Simulation summary

| formula | space group | case | functional | average nearest-neighbor distance ⟨d$_{NN}$⟩ [Å] | z$_{max}$ − z$_{min}$ of the slab's atomic positions [Å] | shortest nearest-neighbor distance [Å] |
|---|---|---|---|---|---|---|
| ordered MgSe$_{0.5}$Te$_{0.5}$ | R$\bar{3}$m | (11$\bar{2}$0) surface, 12.1 Å thick film | HSE06 | 2.657 | 10.91 | 2.575 |